Calculated properties

monoclinic Mg₂CdZnTe₄ (No. 8)
functional: DFT (PBEsol)
v_L (polycrystal): 3.504 km/s
polycrystalline transverse sound velocity: 1.705 km/s
elastic Debye temperature θ_D: 179.3 K

Cs2KIrO6 (Fm-3m)
functional: MACE-MPA-0+D3(BJ) (machine-learned potential)
v_L (polycrystal): 3.662 km/s
polycrystalline transverse sound velocity: 1.883 km/s
elastic Debye temperature θ_D: 237.0 K